Simulation summary

Within optPBE-vdW, the (100) face of tetragonal Co5Ir4 (I4/mmm, No. 139) (film 7.7 angstroms in thickness) is found to have a net spin moment of 0.99 μ_B/atom.
A copper-for-mercury substitution (Cu_Hg) in orthorhombic Zn5Hg2Se7 (Imm2, No. 44) (1 of 4 replaced) was studied in MACE-MPA-0 (machine-learned potential), where its ΔE_sub equals 0.05 eV.
The (11-20) face of hexagonal BaKSb (P63/mmc, No. 194) (film 8.9 angstroms in thickness) was studied in hybrid DFT (HSE06), where its VBM depth below vacuum equals 3.01 eV.
Within mBEEF, the (10-10) face of hexagonal Al3RhLa3Ge2 (P-62m, No. 189) (film 18.7 angstroms in thickness) is found to have a calculated band gap of 0.00 eV.
YIrSn (Pnma) was studied in hybrid DFT (HSE06), where its calculated band gap equals 0.00 eV.
Within HSEsol, the (11-20) face of hexagonal CoFe2 (P-6m2, No. 187) (film 6.1 angstroms in thickness) is found to have a net spin moment of 2.57 μ_B/atom.
Within DFT (PBEsol), neutral oxygen in an interstitial position (O_i) in monoclinic Ga2PtRh3 (P2/m, No. 10) (supercell size: 24 atoms) is found to have a near-Fermi-level density of states (DOS, window half-width ≈ 0.4 eV) of 0.681 states/eV per atom.
The (11-20) surface of Mg4Pt2GaGe (P-6m2) (8.7 Å film) was studied in DFT (PBEsol), where its near-Fermi-level density of states (DOS, window half-width ≈ 0.2 eV) equals 0.367 states/eV per atom.
Within hybrid DFT (HSE06), the (11-20) face of hexagonal BeNaP (P-6m2, No. 187) (film 3.7 angstroms in thickness) is found to have an E_vac − E_CBM of 1.86 eV.
Within r²SCAN+SOC, a lead-for-silicon substitution (Pb_Si) in tetragonal vanadium disilicide (VSi2) (I4/mmm, No. 139) (1 of 18 replaced) is found to have a near-Fermi-level density of states (DOS, window half-width ≈ 0.4 eV) of 0.420 states/eV per atom.
Within SevenNet-0 (machine-learned potential), monoclinic Al6Pt3Pd5La2 (Pm, No. 6) is found to have a VRH shear modulus G of 24.60 GPa, an E_Hill of 68.28 GPa, a highest Γ-point phonon frequency of the simulation cell of 373.1 cm⁻¹, an excess enthalpy over a mechanical mixture of R-3m LaPt4Al3 and R-3m LaPd4Al3 of 27.88 meV atom⁻¹, a Poisson's ratio (Hill) of 0.388 and a polycrystalline longitudinal elastic wave velocity vl of 3.879 km s⁻¹.
Within DFT (r2SCAN), the (10-11) surface of Ta7Rh6 (R-3m) (4.4 Å film) is found to have a work function Φ of 4.19 eV.
A europium-for-barium substitution (Eu_Ba) in orthorhombic NiFeBaP2 (Imm2, No. 44) (1 of 6 replaced) was studied in PET-OMat-S (machine-learned potential), where its ΔE_sub equals 0.07 eV.
orthorhombic Ga8CuMg2 (Cmmm, No. 65) was studied in DFT (r2SCAN), where its near-Fermi-level density of states (DOS, window half-width ≈ 0.4 eV) equals 0.328 states/eV per atom.
The (001) face of orthorhombic NiZrSi2 (Cmcm, No. 63) (film 7.6 angstroms in thickness) was studied in DFT (r2SCAN), where its work function Φ equals 4.30 eV.
Within DFT (r2SCAN), a zirconium-for-tantalum substitution (Zr_Ta) (next to 6 Nb, 6 Ta and 2 W) in monoclinic ordered Ta2.5Nb2.5W (C2/m, No. 12) (1 of 15 replaced) is found to have a length of lattice vector a of 9.867 angstrom, a b-axis length of 4.635 angstrom, a unit cell dimension c of 9.839 angstrom, a mean dopant–neighbour distance over the 14 closest atoms of 3.064 angstrom and a change in average atomic volume of 0.609 %.